Q: What does RPBE give for the Al vacancy on Al-terminated θ-CuAl2(001) (unreconstructed surface, lowest-energy termination) (remark: the same calculation in r2SCAN missed its lab check on pure metals' adatoms)?
A: The migration barrier is 0.58 eV and the effective diffusion barrier, formation energy plus migration barrier, stoichiometric crystal at 300 °C is 1.12 eV.

Task: estimate the DFT-r2SCAN result for vacant O site near the boundary between non-crystalline ZrO₂ and non-crystalline Al₂O₃ (at a depth of 4.2 Å in amorphous ZrO₂ from interface 1, 3-fold coordinated by Zr) (remark: one site in one model; the glass itself may hold the carrier; a nearby site is lower; a lower state of another sort isn't counted; a lower structure may be missing; the same calculation in HSE06 missed its lab check).
Answer: defect level (+2/+1) above EV of a-ZrO₂ 3.33 eV

Task: estimate the harmonic transition-state theory on RPBE//rev-vdW-DF2 result for the reaction AlH(Cp)* → AlH* + (Cp)* on Al/Ni-terminated NiAl(110) (remark: the barrier may be too low, as DFT didn't follow the whole path).
Answer: log10 of the forward rate constant in s⁻¹ at 200 °C -6.0, log10 of the forward rate constant in s⁻¹ at 300 °C -2.8, log10 of the forward rate constant in s⁻¹ at 400 °C -0.5 and 300 °C reverse rate constant per site at unit coverages, log10(k/s⁻¹) 4.7

Task: estimate the HSE06 ΔSCF on r2SCAN+rVV10 geometries result for a surface O atom (bonded to 2 Ti, and to Hf of the adsorbate; level with the adsorbate-free surface's top heavy atom; one of 2 alike) beside the adsorbed product of the step HfCl3* → HfCl2* + Cl* (earlier: HfCl4 dissociates at its bond to Cl) on clean (101)-oriented anatase-type TiO₂ surface (surface coverage 0.86 nm⁻²) (remark: its lab check passed, but had no case like this; the product may have lower forms).
Answer: EB(O 1s) (adsorbate-free surface E_vac = 0, calibrated to one experimental line) 536.15 eV and O 1s binding energy shift relative to the substrate peak 0.50 eV

Task: estimate the HSE06 + Boltzmann transport with a constant mean free path result for tetragonal Rh₃P₂ (space group #115) (r2SCAN-optimized geometry) (remark: the same calculation in r2SCAN missed its lab check; the lattice has imaginary phonons at 295 K in one or more functionals).
Answer: ordinary Hall coefficient for B ∥ a and ωcτ ≪ 1 at 295 K (RH < 0 for electrons) 1.26 ×10⁻¹⁰ m³/C, low-field ordinary Hall coefficient RH at 295 K for B ∥ c -1.26 ×10⁻¹⁰ m³/C and ordinary RH at 295 K (low-field limit, directional average, negative if electron-like) 0.420 ×10⁻¹⁰ m³/C

Task: estimate the rev-vdW-DF2//r2SCAN+rVV10 result for the etch reaction AlF3(s) + 2 THF(g) → AlF3(THF)2(g) of AlF₃(s) (space group R-3c) (remark: only r2SCAN+rVV10 has a lab check's verdict).
Answer: total reaction energy per atom removed 0.57 eV

Task: estimate the HSE06 (relaxed in HSE06) result for one N atom replacing one O atom in amorphous In-Ga-Zn oxide (In:Ga:Zn atomic ratio 3:1:2) (O site, first-shell In at 2.10, 2.18, 2.21 and 2.27 Å in the undefected cell) (remark: a learned potential made the glass; not checked against measurements, and a related check on crystals missed; one site in one model; includes a lasting rearrangement of the glass).
Answer: transition level ε(+1/0) measured down from the CBM 0.46 eV, transition level ε(+1/−1) measured from the VBM 1.54 eV and transition level ε(+1/0) measured from the VBM 1.73 eV

Task: estimate the ωB97M-V/SMD//B3LYP-D4 result for the aqueous cleavage of the Si-N bond of SiF3-NHSiH3 (a cluster model of silicon nitride) by NH2OH (by its O) (microsolvated by 3 extra waters, 1 mol/L etchant, associative route) (remark: this method missed its lab check; the change with temperature is unreliable; another path, with a much lower barrier, may be taken instead; ωB97M-V's Si-N barriers are far below those from measured etch rates).
Answer: ΔG‡ at 80 °C (maximum rise in G from the reactants or any prior minimum) 38.0 kJ/mol and log10 k (Eyring, per bond, k in s⁻¹, 80 °C, 1 M etchant) 7.2